Calculations on 119Sn Mössbauer spectroscopy of monoclinic Sr2CaSn6 in No. 12 with r2SCAN yield a ⟨δ⟩ relative to CaSnO3 or SnO2 of 2.30 mm/s.
Calculations on 119Sn Mössbauer spectroscopy of tetragonal La2Ag3ZnSn4 in No. 115 with r2SCAN yield a ⟨δ⟩ relative to CaSnO3 or SnO2 of 1.92 mm/s.
With r2SCAN, we obtain for 119Sn Mössbauer spectroscopy of orthorhombic SrAuSn4 in No. 63 a ⟨δ⟩ relative to CaSnO3 or SnO2 of 2.45 mm/s.
With r²SCAN+rVV10, we obtain for 119Sn Mössbauer spectroscopy of orthorhombic Sn5SbSe7 in No. 63 a ⟨δ⟩ relative to CaSnO3 or SnO2 of 3.39 mm/s.
With r2SCAN, we obtain for 119Sn Mössbauer spectroscopy of orthorhombic TiRh2Sn2 in No. 59 a ⟨δ⟩ relative to CaSnO3 or SnO2 of 1.62 mm/s.
With r2SCAN, we obtain for 119Sn Mössbauer spectroscopy of trigonal LaRhPdSn in No. 164 a ⟨δ⟩ relative to CaSnO3 or SnO2 of 1.65 mm/s.
Calculations on 119Sn Mössbauer spectroscopy of orthorhombic LaAgSn2 in No. 63 with r2SCAN yield a ⟨δ⟩ relative to CaSnO3 or SnO2 of 1.91 mm/s.
Calculations on the 119Sn Mössbauer spectrum of CrTi3Sn2(PO4)6 in R3 with r2SCAN yield a ⟨δ⟩ relative to CaSnO3 or SnO2 of 3.93 mm/s.